Calculated properties

| Formula | Space group | Theory | Polycrystalline transverse sound velocity [km/s] | Debye temperature Θ_D from the average sound velocity [K] |
|---|---|---|---|---|
| Pd5Ni2 | I4/mmm | PBEsol | 2.416 | 340.4 |
| PdPt3Au2Zn2 | I4mm | PET-OMat-S (machine-learned potential) | 1.610 | 216.7 |
| Ga5NAs4 | Imm2 | PBEsol | 2.897 | 353.3 |
| CuAg3In4Te8 | Cm | SevenNet-0 (machine-learned potential) | 1.139 | 118.1 |